HSE06-D3(BJ)//r2SCAN+rVV10 with a CCSD(T) cluster correction gives the etch step (*O)3SiF + HCl(g) + NH3(g) → (*O)2SiClF + *OH + NH3(g) (HCl breaking the Si-O back bond, with NH3 as the proton's relay) on α-cristobalite SiO2(101) with 4.9 single silanols per nm² (1.63 nm² cell) (remark: r2SCAN+rVV10 missed its lab check on barriers; a better way to the gas may need less; a higher saddle may lie on the way; a proton is already shared or passed in the adsorbed state; the saddle covers only a later part of the step) an overall barrier height (greatest energy of any state above any preceding one, desorption steps included) of 2.64 eV.